Simulation summary

Q: What does HSE06 give for RbHoSe$_{2}$ (0001) [R$\bar{3}$m] (outermost layer half a layer of Rb, subsurface Se, from the bulk band edges) (remark: The ionisation energy lies outside the usual range, so it may be wrong; 4f levels left out)?
A: The ionisation energy is 2.0 eV.

Task: estimate the r2SCAN result for a (101) slab of scheelite-type potassium tetraoxotechnetate(VII) [I4$_{1}$/a] (outermost layer K, subsurface O, from the bulk band edges).
Answer: ionisation energy 6.9 eV

Task: estimate the HSE06 result for a (210) slab of lithium tetrafluoroantimonate(III) (LiSbF$_{4}$) [P2$_{1}$3] (outermost layer F (out of SbF$_{2}$), subsurface Sb, F, SbF (out of SbF$_{2}$) and Li, from the bulk band edges).
Answer: ionisation energy 8.2 eV

Q: What does r2SCAN+rVV10 give for Sc$_{2}$TeSe$_{2}$ (010) [Immm] (outermost layer Sc$_{2}$TeSe$_{2}$, subsurface Sc$_{2}$TeSe$_{2}$, from the bulk band edges)?
A: The ionisation energy is 5.4 eV.

Q: What does r2SCAN give for BaSc$_{4}$Si$_{5}$O$_{17}$ (001) [P2$_{1}$/m] (outermost layer 2 O, subsurface Ba (out of BaO$_{2}$), 2 O, 2 Si, Sc$_{2}$O$_{2}$, 2 O, 2 O (out of BaO$_{2}$) and Si, from the bulk band edges)?
A: The ionisation energy is 7.4 eV.

Q: What does HSE06 give for the (001) surface of GeAsSe [Pnna] (ending in 2 Se over 2 As, from the bulk band edges)?
A: The ionisation energy is 6.0 eV.

Task: estimate the r2SCAN result for BaPr$_{2}$ZnO$_{5}$ (112) [I4/mcm] (outermost layer half a layer of Zn$_{2}$O$_{2}$, subsurface O, from the bulk band edges) (remark: 4f levels left out).
Answer: ionisation energy 4.9 eV

Q: What does r2SCAN give for Cu$_{3}$VTe$_{3}$Se (0001) [R3m] (outermost layer V, subsurface 3 Te, from the bulk band edges)?
A: The ionisation energy is 4.3 eV.

Task: estimate the HSE06 result for MgCdSn$_{2}$As$_{4}$ (001) [I$\bar{4}$] (outermost layer half a layer of As, subsurface CdSn, from the bulk band edges).
Answer: ionisation energy 5.4 eV

Task: estimate the HSE06 result for the (100) surface of Tl6SCl4 [P4/mnc] (ending in Tl (out of TlCl2) over 2 Cl (out of TlCl2) and Tl, from the bulk band edges).
Answer: ionisation energy 4.8 eV

Task: estimate the HSE06 result for a (010) slab of strontium orthoplumbate (Sr$_{2}$PbO$_{4}$) [Pbam] (outermost layer O, subsurface Pb, from the bulk band edges).
Answer: ionisation energy 7.1 eV

Task: estimate the HSE06 result for Ca$_{2}$Ni$_{3}$O$_{8}$ (310) [C2/m] (outermost layer O, subsurface O and Ni, from the bulk band edges).
Answer: ionisation energy 6.7 eV